DFT results

r2SCAN meta-GGA gives Cl substituting for Sc at the Σ5 (310)[001] symmetric tilt grain boundary in L12 Al3Sc (one solute atom per 1.06 nm²) (remark: not checked against measurements) a minimum segregation energy over all sites, relative to a substitutional site in bulk Al3Sc (negative if bound) of -1.96 eV.